Calculated properties

| Formula | Space group | System | Functional | Remark | Result |
|---|---|---|---|---|---|
| CrMoTi₂ | No. 123 | - | MACE-MPA-0 (machine-learned potential) | - | ΔHf 0.03 eV/atom |
| C₆H₆N₂O₂ | No. 33 | P = 4 GPa | PET-OMat-S+D3(BJ) (machine-learned potential) | without LO-TO splitting | ω_max(Γ) 3333 cm-1 |
| CH4N2O | P21212 | at 2 GPa | vdW-DF3-opt2 | - | cell volume per atom 7.3 A^3/atom |
| CuFSrTe | No. 129 | - | mBEEF | - | ΔHf -2.10 eV/atom |
| CrIr₇ | No. 225 | - | DFT-r2SCAN | doubtful | lowest zone-center optical phonon frequency (negative if imaginary) 103.0 cm-1 |
| K4CdCl6 | R-3c | +3% biaxial strain in the (0001) plane, other dimensions held | DFT-r2SCAN | - | energy difference ΔE with respect to the unstrained lattice 5.419 meV per atom; ⟨σ∥⟩ (tension positive) 1.133 GPa |
| CoGeTa | No. 131 | - | DFT-PBEsol | - | density of states within about 0.4 eV of the Fermi energy 0.688 states/eV per atom; energy per atom referenced to the F4̄3m atomic arrangement 364.9 meV per atom |
| RuTi₃Zn₂ | No. 123 | - | DFT-PBEsol | - | ΔHf -0.39 eV/atom |
| ordered TaSe₀.₂₅S₂.₇₅ | No. 6 | (010) biaxial strain, ε = -1% | r²SCAN+D3(BJ) | - | distance from selenium to the furthest atom in its first coordination sphere 2.625 angstrom; perpendicular strain ε⊥ along the (010) normal 0.269 % |
| PtAuBi2 | P-3m1 | - | DFT-PBEsol | - | density of states within about 0.2 eV of the Fermi energy 0.454 states/eV per atom; Fermi-surface average of vF 6.527 10⁵ m/s |
| GeY | No. 194 | NiAs-type starting geometry | SCAN | doubtful: it includes the strain energy of another functional's geometry | ΔE relative to Cmcm 361.2 meV per atom |
| Br₆Cs₂HgPd | No. 139 | - | DD-PBE0 | - | calculated energy band gap 2.50 eV |